At the r²SCAN level, Zr<sub>3</sub>Ti<sub>3</sub>Sn<sub>2</sub> (space group P-6m2, no. 187) ((1+1) SL) shows an optical reflectivity at a wavelength of 589 nm of 55.38 %, a refractive index n (λ = 589 nm) of 2.848, an absorption index k at 589 nm of 3.275, a refractive index n (λ = 193 nm) of 1.692 and an absorption index k at 193 nm of 2.572.
At the RPA@r²SCAN level, MgZnC (space group P3m1, no. 156) ((3+3) SL) (remark: doubtful: it includes the strain energy of another functional's geometry) shows a ΔE<sub>f</sub> of 0.31 eV per atom.